Computed values

| crystal | case | method | remark | result |
|---|---|---|---|---|
| one O2 molecule on suspended single-layer hexagonal BN with a 10-atom vacancy of two fused hexagonal rings, each of the 8 rim atoms bearing one H | side-asymmetric relaxed defect, upper side defined by convention | HSE06-D3(BJ) on r²SCAN+rVV10 geometries | r2SCAN+rVV10 missed its lab check on the few such cases measured; the molecule can also react with the sheet | upper-side physisorption binding energy, negative if binding is favourable -0.073 eV |
| clean InN(000-1)-(2×2) with In adatoms | reaction GaCH3(g) → GaCH3* (adsorption of a growth species), lateral cell area of 1.30 nm² | RPBE//r²SCAN+rVV10 | not checked against measurements; a bond of the slab itself opens | energy change on adsorption ΔE -3.14 eV |
| clean InAs(001)-β2(2×4) | reaction GaCH3(g) → GaCH3* (adsorption of a growth species), 2.96 nm² cell | HSE06-D3(BJ)//r²SCAN+rVV10 | not checked against measurements | energy change on adsorption ΔE -2.04 eV |
| F(ads) on the Ru (10-10) facet | fluorine in the energetically favored site, area density 1.4 nm⁻² | RPBE on rescaled rev-vdW-DF2 geometries | the same calculation in rev-vdW-DF2 missed its lab check on pure metals | adsorption energy of F referenced to gaseous HF minus ½ H2, negative if exothermic -0.40 eV |